First-principles data

monoclinic PbBi2MgTi2O9 (Cm, monoclinic); HSE06; magnetic moment per atom 0.00 μB/atom
tetragonal CsTl4InAl4Ge5O20 (P-4, tetragonal); HSE06; magnetic moment per atom 0.00 μB/atom
tetragonal Bi2O2Se (I4/mmm, tetragonal); r2SCAN; magnetic moment per atom 0.00 μB/atom
rhombohedral Rb6MgTl6Sn6 (R-3, rhombohedral); r2SCAN; magnetic moment per atom 0.00 μB/atom
monoclinic Fe8Os8Al28Si3 (P2, monoclinic); r2SCAN; magnetic moment per atom 0.00 μB/atom
trigonal InS (P-3m1, trigonal); r²SCAN+rVV10; magnetic moment per atom 0.00 μB/atom
LiTe3 (Im-3m); r²SCAN+rVV10; magnetic moment per atom 0.00 μB/atom
orthorhombic CaMnB4 (Cmmm, orthorhombic); r2SCAN; magnetic moment per atom 0.00 μB/atom
2H-CuScO2 (P63/mmc); r²SCAN+U; magnetic moment per atom 0.00 μB/atom
orthorhombic Y2TeSe2 (Immm, orthorhombic); HSE06+D3; magnetic moment per atom 0.00 μB/atom
TaVO5 (P4/n); r²SCAN+U; magnetic moment per atom 0.00 μB/atom
rhombohedral WBSe3 (R-3m, rhombohedral); r²SCAN+rVV10; magnetic moment per atom 0.00 μB/atom
monoclinic SrNiO3 (C2/m, monoclinic); r²SCAN+U+rVV10; magnetic moment per atom 0.00 μB/atom
cubic Cu12Al17 (I-43m, cubic); r2SCAN; magnetic moment per atom 0.00 μB/atom
hexagonal Ti3BeB5 (P-62m, hexagonal); r2SCAN; magnetic moment per atom 0.00 μB/atom
tetragonal Fe3Co2NiSi2 (P4_2/mcm, tetragonal); r2SCAN; magnetic moment per atom 1.42 μB/atom
cubic Ba3CaPd3Si20 (Pm-3n, cubic); r2SCAN; magnetic moment per atom 0.00 μB/atom
cubic PaMn2 (Fd-3m, cubic); r2SCAN; magnetic moment per atom 1.35 μB/atom
orthorhombic Zr2VCo (Pnma, orthorhombic); r2SCAN; magnetic moment per atom 0.00 μB/atom
tetragonal NbVO4 (I4_1md, tetragonal); r²SCAN+U; magnetic moment per atom 0.33 μB/atom
orthorhombic Co2GaAs (Pmm2, orthorhombic); r2SCAN; magnetic moment per atom 0.00 μB/atom
orthorhombic SrCuO2; r²SCAN+U; magnetic moment per atom 0.00 μB/atom
orthorhombic LiBa3Ru2O9 (Cmcm, orthorhombic); r2SCAN (remark: the magnetic order is undecided); magnetic moment per atom 0.00 μB/atom
trigonal NaMg2B6C6 (P-31m, trigonal); r2SCAN; magnetic moment per atom 0.00 μB/atom
cubic MgIr2Se4 (Fd-3m, cubic); r2SCAN; magnetic moment per atom 0.00 μB/atom
VMoO5 (P4/n); r2SCAN; magnetic moment per atom 0.00 μB/atom
tetragonal YNbRu4Sn2 (P4/mmm, tetragonal); r2SCAN; magnetic moment per atom 0.00 μB/atom
MnFe4Co5 (P4/m); r2SCAN; magnetic moment per atom 2.39 μB/atom
orthorhombic Er11Ga2Si10 (Immm, orthorhombic); r²SCAN+rVV10 (remark: 4f moments left out); magnetic moment per atom 0.00 μB/atom
Ti3CdO (Pm-3m); r2SCAN; magnetic moment per atom 0.00 μB/atom
cubic Co25Ni4 (I-43m, cubic); r2SCAN; magnetic moment per atom 1.66 μB/atom
tetragonal TiNb2 (I4/mmm, tetragonal); r2SCAN; magnetic moment per atom 0.00 μB/atom